* ScNiRuGa [F$\bar{4}$3m]: DFT-r2SCAN mean Bader basin volume (Sc) 9.4 Å³, mean Bader basin volume (Ni) 14.3 Å³, mean Bader basin volume (Ru) 19.1 Å³, mean Bader basin volume (Ga) 13.5 Å³
* PaCo2SiC [Cmcm]: DFT-r2SCAN mean Bader basin volume (Pa) 17.8 Å³, mean Bader basin volume (Co) 11.8 Å³, mean Bader basin volume (Si) 13.3 Å³, mean Bader basin volume (C) 10.9 Å³
* Mo$_{6}$Co$_{7}$ mu phase: DFT-r2SCAN mean Bader basin volume (Mo) 14.6 Å³, mean Bader basin volume (Co) 11.3 Å³
* MgZr$_{2}$C [R$\bar{3}$m]: DFT-r2SCAN mean Bader basin volume (Mg) 16.2 Å³, mean Bader basin volume (Zr) 21.9 Å³, mean Bader basin volume (C) 15.5 Å³
* C$_{22}$H$_{20}$CdN$_{6}$O$_{10}$ [P$\bar{1}$]: r2SCAN+rVV10 mean Bader basin volume (Cd) 15.7 Å³, mean Bader basin volume (C) 8.8 Å³, mean Bader basin volume (O) 17.3 Å³, mean Bader basin volume (N) 14.0 Å³, mean Bader basin volume (H) 4.4 Å³
* vanadyl arsenate [Pna2$_{1}$]: DFT-r2SCAN mean Bader basin volume (V) 6.3 Å³, mean Bader basin volume (As) 8.0 Å³, mean Bader basin volume (O) 15.5 Å³
* Na3Mn2USe6 [C2/m]: DFT-r2SCAN mean Bader basin volume (Na) 9.5 Å³, mean Bader basin volume (Mn) 12.8 Å³, mean Bader basin volume (U) 19.5 Å³, mean Bader basin volume (Se) 34.6 Å³
* Ta5Ga2C3 [R-3m]: DFT-r2SCAN mean Bader basin volume (Ta) 13.2 Å³, mean Bader basin volume (Ga) 18.2 Å³, mean Bader basin volume (C) 11.0 Å³
* Sc2Pd9Sn [P4/mmm]: DFT-r2SCAN mean Bader basin volume (Sc) 9.9 Å³, mean Bader basin volume (Pd) 17.2 Å³, mean Bader basin volume (Sn) 15.4 Å³
* SrCuRuO$_{6}$ [C2]: r2SCAN+U mean Bader basin volume (Sr) 17.5 Å³, mean Bader basin volume (Cu) 8.4 Å³, mean Bader basin volume (Ru) 9.2 Å³, mean Bader basin volume (O) 14.2 Å³
* Tl$_{4}$SClF [P2$_{1}$/m]: r2SCAN+rVV10 mean Bader basin volume (Tl) 30.0 Å³, mean Bader basin volume (S) 29.5 Å³, mean Bader basin volume (Cl) 30.5 Å³, mean Bader basin volume (F) 14.5 Å³
* C$_{11}$H$_{13}$F$_{3}$O$_{7}$ [P2$_{1}$]: r2SCAN+rVV10 mean Bader basin volume (C) 6.5 Å³, mean Bader basin volume (H) 6.1 Å³, mean Bader basin volume (O) 15.8 Å³, mean Bader basin volume (F) 15.4 Å³
* BiSb$_{4}$S$_{8}$ [F$\bar{4}$3m]: r2SCAN+rVV10 mean Bader basin volume (Bi) 28.0 Å³, mean Bader basin volume (Sb) 20.0 Å³, mean Bader basin volume (S) 31.7 Å³
* phenakite-type lithium selenate: DFT-r2SCAN mean Bader basin volume (Li) 3.1 Å³, mean Bader basin volume (Se) 8.1 Å³, mean Bader basin volume (O) 17.5 Å³
* CaF2-type cobalt disilicide: DFT-r2SCAN mean Bader basin volume (Co) 13.3 Å³, mean Bader basin volume (Si) 12.1 Å³
* Cs$_{4}$HfS$_{4}$ [I$\bar{4}$2m]: r2SCAN+rVV10 mean Bader basin volume (Cs) 39.7 Å³, mean Bader basin volume (Hf) 13.9 Å³, mean Bader basin volume (S) 40.8 Å³
* Ag5Au2Al [Pbam]: DFT-r2SCAN mean Bader basin volume (Ag) 16.7 Å³, mean Bader basin volume (Au) 21.6 Å³, mean Bader basin volume (Al) 9.4 Å³
* Tl$_{2}$PbThS$_{4}$ [P2/m]: r2SCAN+rVV10 mean Bader basin volume (Tl) 30.9 Å³, mean Bader basin volume (Pb) 24.4 Å³, mean Bader basin volume (Th) 21.2 Å³, mean Bader basin volume (S) 29.5 Å³
* ZrAuZn [P$\bar{6}$m2]: DFT-r2SCAN mean Bader basin volume (Zr) 14.8 Å³, mean Bader basin volume (Au) 22.8 Å³, mean Bader basin volume (Zn) 15.4 Å³
* Zr$_{6}$RhS$_{2}$ [Pnnm]: DFT-r2SCAN mean Bader basin volume (Zr) 17.9 Å³, mean Bader basin volume (Rh) 25.6 Å³, mean Bader basin volume (S) 21.1 Å³
* CrMn$_{3}$Co$_{4}$ [I4/mmm]: DFT-r2SCAN mean Bader basin volume (Cr) 10.6 Å³, mean Bader basin volume (Mn) 11.0 Å³, mean Bader basin volume (Co) 12.9 Å³
* ThZnGe$_{2}$ [I4/mmm]: DFT-r2SCAN mean Bader basin volume (Th) 22.9 Å³, mean Bader basin volume (Zn) 14.9 Å³, mean Bader basin volume (Ge) 23.2 Å³
* Fr$_{2}$H$_{2}$Po [C2/c]: r2SCAN+rVV10 mean Bader basin volume (Fr) 49.0 Å³, mean Bader basin volume (H) 11.7 Å³, mean Bader basin volume (Po) 68.8 Å³
* K$_{2}$NiPuO$_{6}$ [I4/mmm]: r2SCAN+U mean Bader basin volume (K) 16.0 Å³, mean Bader basin volume (Ni) 8.1 Å³, mean Bader basin volume (Pu) 12.7 Å³, mean Bader basin volume (O) 12.7 Å³